Calculated properties

Compound  Case  Functional  Remark  Cell parameter a [Å]  Unit-cell dimension b [Å]  Lattice parameter c [Å]  Volume per formula unit [Å^3]  Largest cell-angle deviation Δθ_max from 90° [°]
rutile modification of TiO2  (110) film clamped to the lattice of IrO2, space group Cmm2, the ideal rutile cell's axes a ≤ b  DFT-PBEsol  not checked against measurements  4.498  4.498  3.154  31.91  0.6